Benchmark for BaPt2Sb2 (C2/m)

### Band gap
| source | value | notes |
|---|---|---|
| DFT-LDA | 0.00 eV | calculated |
| vdW-DF2 | 0.00 eV | calculated |
| r2SCAN+rVV10 | 0.00 eV | calculated |
| HSE03 | 0.00 eV | calculated |
| r2SCAN+rVV10+SOC | 0.00 eV | calculated |
| r²SCAN | 0.00 eV | calculated |
| HSE | 0.00 eV | calculated |
| GGA-PBEsol | 0.00 eV | calculated |
| lab | 0 eV | monoclinic variant of CaBe2Ge2 type, a metal, no gap |